First-principles data

Crystal  Space group  Case  Theory  Median phonon mean free path for heat conduction [nm]  Median group velocity vg of the heat carriers [km s⁻¹]  Median heat-carrier lifetime [ps]
BaZr₃O₄F₆  Fm3̄m, no. 225  temp. 600 K  r2SCAN  11  3.0  4.1